Computed values

Calculations on the band of the Si-O stretch of OH bonded to Si (mixed with the bend of OH bonded to Si; motion of the slab's own bonds; 6 modes per cell) at the reacting site before the step O-H* + SiMe3(NEt2) → O-SiMe2(NEt2)* + CH4 on hydroxylated (101) face of α-cristobalite SiO2 with 4.9 OH nm⁻² present as single silanols (cell covering 1.6 square nanometres) with GGA-PBEsol yield an average length of the stretching bonds of 1.641 Å.